Computed values

* interstitial B at the (101) twin boundary in C54 TiSi2, 1.24 solute atoms per nm², with a the shortest axis and c the longest: RPBE (remark: not checked against measurements; the solute's site lies off the boundary plane) segregation energy from the same sort of site in bulk TiSi2 (negative if bound) at the most stable site 0.18 eV